Computed values

## AuCuSn (I4/mmm)
PBE+D3(BJ) results
remark: doubtful: it includes the strain energy of another functional's geometry
formation energy: -0.05 eV/atom

## Rh3Ge2Se2 (R-3m, No. 166)
r²SCAN results
formation energy: -0.25 eV/atom

## Fe20Pd3As6 (Fm-3m, No. 225)
GGA-PBE results
formation energy: 0.08 eV/atom

## Sr3Si2P4 (C2/c, No. 15)
PBEsol+D3 results
remark: doubtful: it includes the strain energy of another functional's geometry
formation energy: -0.98 eV/atom

## GeSnO4 (P-4m2)
WC results
formation energy: -1.47 eV/atom

## ScHg3C (Pm-3m, No. 221)
GGA-PBEsol results
formation energy: 0.54 eV/atom

## half-Heusler niobium iron antimonide
GGA-PBE results
formation energy: -0.35 eV/atom

## In4Al2N3Sb3 (Cm)
SCAN results
remark: doubtful: it includes the strain energy of another functional's geometry
formation energy: -0.13 eV/atom

## TaNbS5 (Pmn2_1, No. 31)
GGA-PBE results
formation energy: -0.70 eV/atom

## Sn2SbNbO6 (P4/mmm, No. 123)
rSCAN results
remark: doubtful: it includes the strain energy of another functional's geometry
formation energy: -1.56 eV/atom

## LiYAgP2 (Pmmm, No. 47)
optB88-vdW results
remark: doubtful: it includes the strain energy of another functional's geometry
formation energy: -0.71 eV/atom

## In3Al3N4Sb2 (P3m1)
PET-OMAD-S (machine-learned potential) results
formation energy: -0.12 eV/atom

## Fe2CoPt (P-6m2, No. 187)
r²SCAN results
remark: doubtful: it includes the strain energy of another functional's geometry
formation energy: 0.01 eV/atom

## Sr6SiN2S (P4/mmm, No. 123)
GGA-PBEsol results
formation energy: -0.81 eV/atom

## ZrTi3Si4 (Pm, No. 6)
RPBE results
formation energy: -0.78 eV/atom

## NaBCl4 (Cmcm, No. 63)
PET-MAD-S 1.6 (machine-learned potential) results
formation energy: -1.43 eV/atom

## PdNi6AuIn4 (Pmm2)
SevenNet-0 (machine-learned potential) results
formation energy: -0.08 eV/atom

## Ag2PtZn (P4/mmm, No. 123)
GGA-PBEsol results
formation energy: 0.00 eV/atom

## Sr2NbSnO6 (P4/mmm, No. 123)
r²SCAN results
formation energy: -2.75 eV/atom

## HfZr (R-3m, No. 166)
GGA-PBE results
formation energy: 0.06 eV/atom

## montroydite (mercuric oxide)
PBE+D3(BJ) results
formation energy: -0.33 eV/atom
experiment: formation enthalpy = -0.4701 eV/atom (red, orthorhombic, 298.15 K)

## La2NiP2Se (P-6m2, No. 187)
DFT-LDA results
remark: doubtful: it includes the strain energy of another functional's geometry
formation energy: -0.64 eV/atom

## GaAlAs2 (Pmc2_1, No. 26)
PET-OMAD-S (machine-learned potential) results
formation energy: -0.36 eV/atom

## Ca2BiTaO6 (P4/mmm, No. 123)
RPBE results
formation energy: -2.04 eV/atom